DFT results

| Crystal | Space group | Case | Functional | Remark | Result |
|---|---|---|---|---|---|
| NbAl3 | I4/mmm | Pt migration by the vacancy mechanism, on Al's site, paired with a vacancy of Al | RPBE on r²SCAN geometries | not checked against measurements | solute-vacancy binding energy (positive if they attract) -0.22 eV |
| gas-phase ion-pair formation e⁻ + Pt(CO)3(NMe3) → Pt(CO)3⁻ + NMe3⁺ + e⁻ | - | - | r²SCAN-D4//ωB97X-D3(BJ) | not checked against measurements | thermochemical threshold energy at 0 K 6.36 eV |